DFT results

compound & system & functional & remark & vacuum level at the polarization's positive face minus that at its negative face [eV] \\
\hline
a free-standing (101) film of 8 cation layers cut from polar orthorhombic (Pca21) Hf0.5Zr0.5O2 & polar axis c, Hf and Zr in alternate planes, with 3 HCl taken up on each face per 37 Å² cell & PBEsol on r2SCAN+rVV10 geometries & not checked against measurements; it may have no barrier to the lower form; sensitive to the arrangement of H; only metastable & -0.44 \\
unsupported 8-cation-layer (101) slab cleaved from ferroelectric o-ZrO$_2$ (Pca21) & c is the polar axis, no adsorbates, in-plane lattice allowed to relax, areas and surface polarity labels refer to the as-cut slab & r2SCAN+rVV10 & not checked against measurements; the film left that phase as it relaxed, and what it became depends on the search & 0.00 \\
a free-standing (001) film of 6 cation layers cut from polar orthorhombic (Pca21) HfO2 & polar axis c, with 1 HF taken up on each face per 26 Å² cell, faces named by its polarization as cut & HSE06 on r2SCAN+rVV10 geometries & not checked against measurements; the film left that phase as it relaxed, and what it became depends on the search; sensitive to the arrangement of H & -0.27 \\
wurtzite ZnO (0001) slab model (space group P63mc, 6 cation layers, no substrate) & 2×2 supercell, 3 OH⁻ adsorbed on the positive surface and as many H⁺ on the negative surface per 36 Å² cell & PBEsol on r2SCAN+rVV10 geometries & not checked against measurements; unsure, as the film's gap is nearly or fully closed in r2SCAN+rVV10; sensitive to the arrangement of H & 2.07 \\
wurtzite GaN (0001) slab model (space group P63mc, 6 cation layers, no substrate) & (2×2) cell, F⁻(ads) on the + face, H⁺(ads) on the − face, 2 of each per 35 Å² & r2SCAN+rVV10 & not checked against measurements; unsure, as the film's gap is nearly or fully closed in r2SCAN+rVV10; sensitive to the arrangement of H & -0.89 \\